Relaxed structures from a DFT study of C on In's site at the In core of the 90° Shockley partial in InP (F-43m)

They can include metastable forms and reference structures, such as a clean host or a free molecule. Learned potentials proposed many of the starting structures, and made any amorphous part.

The defect in the dipole's cell (CIn287P288, charge +2, net moment 1 μB), relaxed in r2SCAN:
576
Lattice="20.4103 -20.5032 0.021 22.9027 20.5032 -0.0398 0 0 16.707" pbc="T T T"
In 23.616 -16.652 0.014
P 11.418 -10.667 0.022
P 28.303 -7.27 -0.003
In 30.708 -6.452 0.02
In 8.949 -6.37 0.014
P 30.785 -3.884 0.005
P 37.691 -3.939 -0.004
P 8.837 -3.807 0.014
In 3.955 -2.982 0.009
In 1.11 0.434 0.006
In 8.254 0.416 0.039
P 36.88 2.936 -0.008
P 17.401 6.355 -0.006
P 24.606 6.423 -0.011
P 31.887 6.357 0.037
In 19.806 7.238 -0.012
In 34.309 7.25 -0.007
In 27.03 7.267 -0.003
P 12.661 9.741 -0.014
P 19.823 9.794 -0.002
P 27.056 9.828 -0.008
In 15.044 10.61 0.027
In 22.222 10.676 -0.013
In 29.475 10.684 0.006
P 22.174 13.236 -0.017
P 29.44 13.25 -0.015
In 17.39 14.017 -0.007
In 24.578 14.097 -0.022
In 19.635 17.491 -0.033
P 3.542 -0.441 0.076
In 31.873 3.777 0.11
P 15.006 13.156 0.084
In 33.186 -3.098 0.285
P 33.932 -0.625 0.898
P 15.659 -0.15 1.571
P 36.005 -0.635 1.741
P 12.719 -3.724 1.925
In 15.19 -2.805 1.913
In 11.508 0.618 1.874
In 12.664 -6.317 2.028
P 30.051 -0.51 2.003
In 25.395 0.445 1.989
In 18.189 0.467 2.014
In 40.849 0.451 2.04
P 11.397 3.106 2.034
In 13.862 3.728 2.015
In 6.754 3.897 2.049
P 13.869 6.295 2.024
In 9.054 7.286 2.032
In 23.22 17.51 2.05
P 22.845 20.059 2.049
P 17.626 -17.502 2.09
In 20.034 -16.637 2.097
P 19.908 -14.081 2.095
P 27.08 -14.064 2.072
In 15.031 -13.261 2.099
In 22.316 -13.234 2.094
P 15.036 -10.677 2.094
P 22.284 -10.677 2.088
P 29.45 -10.682 2.076
In 31.869 -9.928 2.084
In 10.213 -9.77 2.115
In 17.459 -9.807 2.097
In 24.684 -9.821 2.088
P 31.851 -7.389 2.089
P 24.721 -7.267 2.084
P 10.223 -7.178 2.101
P 17.515 -7.231 2.096
In 19.95 -6.402 2.087
In 27.123 -6.427 2.082
P 27.228 -3.869 2.072
P 5.216 -3.815 2.11
P 20.104 -3.84 2.092
In 29.628 -3.053 2.09
In 36.513 -3.148 2.099
In 22.533 -2.972 2.074
In 7.631 -2.919 2.14
P 22.948 -0.43 2.057
In 4.797 0.435 2.134
P 4.396 2.979 2.078
P 18.511 2.995 2.074
P 25.715 2.99 2.058
In 35.548 3.72 2.079
In 28.174 3.82 2.07
In 20.922 3.868 2.067
P 35.51 6.32 2.068
P 21.003 6.416 2.079
P 28.247 6.388 2.079
In 16.236 7.223 2.081
In 30.681 7.235 2.13
In 23.41 7.284 2.076
P 16.239 9.767 2.105
P 23.435 9.84 2.078
P 30.705 9.819 2.095
In 18.629 10.642 2.086
In 25.847 10.698 2.078
P 18.58 13.195 2.089
P 25.809 13.259 2.07
In 20.965 14.079 2.073
In 28.223 14.124 2.076
P 20.834 16.636 2.056
In 34.227 -6.552 2.218
P 7.274 -0.371 2.249
P 33.038 2.878 2.248
P 34.166 -4.015 2.406
In 32.354 0.409 2.648
P 12.361 -0.491 3.961
In 28.832 0.419 4.037
In 37.086 0.427 3.991
In 14.721 0.495 4.049
In 16.282 -6.273 4.131
P 16.367 -3.66 4.083
In 11.598 -2.979 4.104
In 18.876 -2.949 4.148
P 26.443 -0.445 4.127
P 39.567 -0.437 4.058
In 21.729 0.445 4.132
P 36.853 2.971 4.148
In 39.29 3.845 4.131
In 24.507 3.855 4.145
P 10.263 6.501 4.123
In 12.693 7.206 4.123
P 12.663 9.755 4.149
P 24.435 16.651 4.143
In 19.636 17.525 4.132
P 21.228 -17.51 4.184
In 23.625 -16.653 4.189
P 16.276 -14.095 4.182
P 23.505 -14.101 4.183
In 18.693 -13.229 4.183
In 25.898 -13.248 4.179
P 11.424 -10.674 4.194
P 18.672 -10.664 4.181
P 25.854 -10.698 4.176
In 28.251 -9.875 4.169
In 13.836 -9.758 4.172
In 21.09 -9.823 4.177
P 21.138 -7.263 4.174
P 28.251 -7.336 4.172
P 13.857 -7.163 4.151
In 30.668 -6.611 4.183
In 23.547 -6.405 4.17
In 9.016 -6.263 4.197
P 30.644 -4.087 4.163
P 37.704 -3.912 4.2
P 23.686 -3.848 4.164
P 9.038 -3.651 4.202
In 3.933 -2.988 4.189
In 26.095 -2.992 4.159
P 3.552 -0.442 4.176
P 19.253 -0.409 4.157
In 1.139 0.441 4.152
P 29.363 2.939 4.18
P 14.969 3.011 4.16
P 22.08 2.988 4.153
P 7.886 3.096 4.158
In 17.37 3.863 4.171
In 10.247 3.984 4.18
P 31.884 6.349 4.241
P 17.419 6.405 4.177
P 24.614 6.417 4.157
In 34.314 7.238 4.163
In 19.817 7.263 4.171
In 27.037 7.276 4.162
P 19.831 9.811 4.173
P 27.076 9.845 4.161
In 15.055 10.596 4.202
In 22.228 10.683 4.168
In 29.498 10.723 4.174
P 22.174 13.238 4.161
P 29.498 13.306 4.159
In 17.394 14.035 4.183
In 24.576 14.096 4.156
In 31.857 3.769 4.33
P 15.029 13.134 4.256
In 8.372 0.582 4.399
In 32.928 -3.135 4.486
P 32.253 -0.645 5.126
In 10.856 0.585 5.735
P 30.173 -0.649 5.947
P 36.126 -0.505 6.136
In 40.821 0.439 6.147
In 17.464 -9.76 6.25
P 17.496 -7.181 6.221
In 19.939 -6.383 6.248
P 20.077 -3.824 6.231
In 29.589 -3.146 6.24
In 22.512 -2.969 6.242
P 22.901 -0.427 6.224
In 25.328 0.458 6.226
P 11.444 3.035 6.196
P 25.687 2.999 6.244
In 28.132 3.848 6.238
In 20.911 3.851 6.246
P 13.849 6.411 6.239
In 9.069 7.285 6.235
In 23.414 7.272 6.247
P 25.801 13.243 6.242
In 20.973 14.098 6.246
In 28.213 14.101 6.244
P 20.834 16.657 6.224
In 23.221 17.527 6.228
P 22.856 20.079 6.195
P 17.603 -17.51 6.263
In 20.017 -16.646 6.271
P 19.898 -14.085 6.276
P 27.09 -14.067 6.277
In 15.073 -13.21 6.269
In 22.309 -13.241 6.273
P 22.275 -10.682 6.27
P 29.457 -10.681 6.26
P 15.051 -10.638 6.257
In 31.874 -9.917 6.266
In 10.215 -9.776 6.282
In 24.677 -9.829 6.263
P 31.857 -7.373 6.287
P 24.706 -7.275 6.263
P 10.227 -7.185 6.28
In 27.111 -6.455 6.264
In 12.663 -6.309 6.27
P 27.19 -3.902 6.26
P 5.197 -3.846 6.266
P 12.735 -3.718 6.282
In 36.508 -3.054 6.272
In 7.603 -2.931 6.279
In 15.233 -2.882 6.269
P 7.01 -0.433 6.324
P 15.634 -0.343 6.317
In 4.631 0.431 6.3
In 18.103 0.445 6.287
P 4.383 2.987 6.263
P 18.504 2.981 6.258
In 35.642 3.846 6.278
In 6.752 3.89 6.271
In 13.825 3.87 6.264
P 21.008 6.407 6.254
P 28.234 6.409 6.258
P 35.56 6.409 6.254
In 16.243 7.253 6.272
In 30.666 7.26 6.304
P 16.248 9.795 6.293
P 23.436 9.83 6.252
P 30.7 9.835 6.269
In 18.64 10.653 6.263
In 25.848 10.683 6.251
P 18.595 13.201 6.263
In 34.241 -6.542 6.36
P 33.224 2.936 6.429
P 34.194 -3.999 6.48
In 33.845 0.458 6.819
P 10.569 -0.445 8.084
P 26.619 -0.432 8.243
In 29.118 0.427 8.183
In 37.363 0.404 8.17
In 28.285 -9.822 8.348
P 13.889 -7.218 8.335
P 21.12 -7.241 8.346
In 16.321 -6.359 8.345
In 23.537 -6.392 8.346
P 16.456 -3.795 8.335
P 23.677 -3.828 8.337
In 18.914 -2.975 8.339
In 26.092 -2.962 8.335
In 11.261 -2.92 8.276
P 19.342 -0.441 8.322
P 39.752 -0.449 8.282
In 21.755 0.448 8.315
P 36.883 2.939 8.346
P 7.936 2.981 8.335
P 22.083 2.992 8.335
P 29.392 2.968 8.305
P 15.03 3.098 8.343
In 10.292 3.891 8.3
In 17.401 3.917 8.346
In 24.502 3.869 8.334
In 39.295 3.863 8.326
P 10.264 6.433 8.307
P 24.606 6.422 8.342
In 12.661 7.25 8.329
In 19.848 7.293 8.345
In 27.028 7.264 8.35
In 34.308 7.25 8.346
P 12.658 9.782 8.338
P 27.055 9.826 8.345
In 22.244 10.7 8.341
P 29.437 13.244 8.34
P 22.184 13.255 8.336
In 17.394 14.028 8.346
In 24.588 14.107 8.332
P 24.453 16.664 8.316
In 19.639 17.498 8.321
P 21.219 -17.512 8.36
In 23.614 -16.65 8.367
P 16.28 -14.077 8.363
P 23.514 -14.092 8.36
In 18.692 -13.201 8.36
In 25.898 -13.203 8.353
P 11.417 -10.667 8.376
P 25.88 -10.655 8.35
P 18.656 -10.628 8.353
In 13.839 -9.793 8.355
In 21.081 -9.805 8.352
P 28.309 -7.272 8.352
In 30.719 -6.467 8.373
In 8.945 -6.378 8.372
P 30.79 -3.896 8.359
P 37.695 -3.929 8.35
P 8.848 -3.821 8.373
In 3.959 -2.978 8.364
P 3.542 -0.437 8.422
In 1.112 0.436 8.357
In 8.178 0.411 8.412
P 31.885 6.356 8.39
P 17.455 6.451 8.354
P 19.848 9.839 8.353
In 15.05 10.626 8.382
In 29.474 10.68 8.36
P 15.01 13.171 8.438
In 14.565 0.594 8.547
In 31.869 3.775 8.462
In 33.189 -3.101 8.638
P 33.933 -0.626 9.251
In 12.088 0.584 9.845
P 36.006 -0.633 10.095
P 12.749 -3.708 10.296
P 30.047 -0.512 10.348
In 25.383 0.447 10.335
P 17.627 -17.499 10.443
In 20.033 -16.632 10.448
P 19.908 -14.074 10.441
P 27.09 -14.064 10.428
In 22.317 -13.23 10.444
P 15.034 -10.669 10.45
P 22.282 -10.672 10.435
P 29.456 -10.687 10.433
In 24.684 -9.818 10.437
P 24.718 -7.262 10.43
In 19.933 -6.389 10.442
In 27.121 -6.425 10.432
In 12.665 -6.292 10.389
P 27.224 -3.867 10.418
P 20.078 -3.826 10.444
In 29.627 -3.057 10.438
In 22.513 -2.963 10.427
In 15.268 -2.896 10.426
P 22.934 -0.423 10.397
In 18.278 0.439 10.447
In 40.855 0.454 10.396
P 4.392 2.98 10.431
P 11.44 3.024 10.38
P 18.529 2.989 10.425
P 25.714 2.992 10.41
In 35.548 3.722 10.432
In 28.172 3.821 10.421
In 6.753 3.895 10.397
In 13.791 3.945 10.387
In 20.923 3.865 10.427
P 35.511 6.322 10.422
P 21.017 6.417 10.433
P 28.247 6.389 10.433
P 13.855 6.468 10.436
In 9.07 7.28 10.387
In 16.257 7.269 10.44
In 23.418 7.287 10.433
P 23.441 9.844 10.432
P 30.707 9.819 10.449
In 18.642 10.668 10.442
In 25.852 10.699 10.433
P 18.588 13.217 10.444
P 25.811 13.26 10.424
In 20.973 14.091 10.427
In 28.225 14.123 10.431
P 20.838 16.646 10.41
In 23.224 17.517 10.403
P 22.854 20.065 10.406
In 15.03 -13.254 10.453
In 31.876 -9.935 10.459
In 10.215 -9.767 10.47
In 17.451 -9.778 10.454
P 31.856 -7.394 10.452
P 10.23 -7.177 10.457
P 17.491 -7.196 10.468
P 5.219 -3.819 10.463
In 36.515 -3.146 10.454
In 7.639 -2.927 10.497
P 15.901 -0.412 10.546
In 4.774 0.435 10.495
In 30.681 7.236 10.483
P 16.252 9.808 10.466
In 34.23 -6.551 10.575
P 7.23 -0.388 10.619
P 33.037 2.878 10.599
P 34.169 -4.013 10.761
In 32.35 0.409 10.995
P 12.371 -0.426 12.26
In 37.086 0.427 12.345
P 39.568 -0.436 12.41
In 28.833 0.419 12.383
P 21.227 -17.51 12.537
In 23.624 -16.654 12.541
P 16.276 -14.096 12.533
P 23.505 -14.1 12.533
In 18.694 -13.23 12.53
In 25.898 -13.247 12.527
P 11.424 -10.673 12.55
P 18.672 -10.665 12.525
P 25.853 -10.697 12.525
In 28.25 -9.875 12.521
In 13.835 -9.753 12.529
In 21.089 -9.822 12.526
P 21.136 -7.262 12.519
P 28.25 -7.335 12.523
P 13.858 -7.159 12.513
In 30.667 -6.611 12.54
In 23.545 -6.402 12.518
In 9.027 -6.246 12.547
P 30.643 -4.086 12.515
P 23.685 -3.845 12.508
In 3.933 -2.989 12.538
In 18.889 -2.954 12.534
In 26.094 -2.988 12.506
In 11.636 -2.891 12.458
P 26.443 -0.441 12.472
In 1.143 0.441 12.516
In 21.803 0.446 12.524
P 29.364 2.939 12.531
P 14.964 2.993 12.454
P 22.098 2.993 12.512
P 36.853 2.971 12.502
P 7.888 3.094 12.505
In 39.29 3.845 12.484
In 17.354 3.854 12.499
In 24.52 3.862 12.502
In 10.268 3.951 12.458
P 17.423 6.4 12.526
P 24.621 6.423 12.516
P 10.266 6.479 12.481
In 34.314 7.239 12.517
In 19.818 7.262 12.516
In 27.043 7.281 12.517
P 12.66 9.76 12.547
P 19.833 9.812 12.525
P 27.082 9.85 12.517
In 22.229 10.683 12.52
In 29.504 10.73 12.528
P 22.175 13.239 12.515
P 29.508 13.314 12.513
In 17.394 14.036 12.54
In 24.576 14.096 12.51
P 24.435 16.652 12.496
In 19.637 17.526 12.487
In 16.291 -6.291 12.566
P 37.704 -3.911 12.556
P 16.388 -3.692 12.61
P 9.066 -3.634 12.554
P 3.556 -0.442 12.552
P 19.362 -0.427 12.572
P 31.884 6.35 12.595
In 12.686 7.211 12.561
In 15.053 10.598 12.565
P 15.029 13.136 12.618
In 14.731 0.462 12.663
In 8.336 0.576 12.743
In 31.857 3.769 12.682
In 32.927 -3.135 12.838
P 32.252 -0.644 13.475
In 10.843 0.622 13.978
P 30.173 -0.644 14.297
P 36.124 -0.507 14.489
In 40.819 0.437 14.503
P 11.423 3.041 14.537
P 17.602 -17.513 14.617
In 20.017 -16.65 14.624
P 19.898 -14.09 14.623
P 27.082 -14.068 14.63
In 15.072 -13.217 14.622
In 22.307 -13.244 14.622
P 22.275 -10.686 14.618
P 29.452 -10.684 14.614
P 15.053 -10.646 14.61
In 31.864 -9.907 14.643
In 10.219 -9.767 14.635
In 17.476 -9.798 14.613
In 24.675 -9.83 14.612
P 24.707 -7.276 14.61
P 10.232 -7.173 14.634
P 17.527 -7.23 14.605
In 27.11 -6.454 14.613
In 19.958 -6.401 14.611
In 12.669 -6.293 14.625
P 27.19 -3.9 14.608
P 5.194 -3.847 14.617
P 20.111 -3.843 14.596
In 29.587 -3.14 14.588
In 36.505 -3.056 14.627
In 22.539 -2.976 14.602
In 7.601 -2.944 14.611
P 22.957 -0.437 14.608
In 25.368 0.46 14.593
P 4.385 2.984 14.617
P 18.512 2.995 14.594
P 25.699 3.003 14.601
In 13.851 3.687 14.595
In 35.641 3.843 14.631
In 6.752 3.89 14.611
In 20.926 3.863 14.597
In 28.142 3.852 14.593
P 13.872 6.269 14.639
P 21.006 6.412 14.605
P 28.239 6.413 14.613
P 35.559 6.406 14.607
In 16.229 7.219 14.618
In 9.06 7.279 14.574
In 23.414 7.276 14.602
P 16.239 9.764 14.65
P 23.434 9.831 14.607
P 30.704 9.841 14.623
In 18.631 10.634 14.616
In 25.847 10.684 14.605
P 18.59 13.185 14.618
P 25.8 13.243 14.596
In 20.968 14.089 14.6
In 28.214 14.101 14.594
P 20.831 16.649 14.579
In 23.218 17.523 14.582
P 22.853 20.075 14.553
P 31.851 -7.366 14.651
In 34.238 -6.542 14.718
P 12.727 -3.693 14.652
P 7.032 -0.443 14.706
In 4.646 0.431 14.675
In 18.198 0.466 14.659
In 30.67 7.265 14.659
P 34.19 -3.998 14.835
In 15.201 -2.813 14.762
P 33.222 2.935 14.782
P 15.659 -0.156 15.103
In 33.844 0.457 15.171
P 10.748 -0.394 16.439
In 29.135 0.428 16.541
In 37.36 0.401 16.523
In 11.246 -2.923 16.639
P 39.747 -0.455 16.635
P 26.643 -0.435 16.61
In 10.261 3.921 16.606
P 21.22 -17.514 16.714
P 16.28 -14.084 16.716
P 23.507 -14.094 16.713
In 18.697 -13.223 16.715
In 25.89 -13.202 16.703
P 18.669 -10.657 16.711
P 25.872 -10.655 16.703
In 13.842 -9.802 16.706
In 21.089 -9.819 16.708
In 28.275 -9.822 16.698
P 21.139 -7.257 16.704
P 13.893 -7.225 16.682
In 16.33 -6.395 16.701
In 23.551 -6.4 16.703
P 16.503 -3.83 16.697
P 23.698 -3.838 16.695
In 18.957 -2.986 16.694
In 26.108 -2.963 16.691
P 19.384 -0.452 16.695
In 21.796 0.449 16.683
C 15.276 0.721 16.689
P 15.033 2.543 16.671
P 7.929 2.978 16.685
P 22.087 2.994 16.688
P 29.397 2.97 16.661
In 17.348 3.806 16.686
In 24.51 3.871 16.688
In 39.292 3.858 16.679
P 10.255 6.45 16.659
In 12.674 7.201 16.675
P 24.449 16.656 16.669
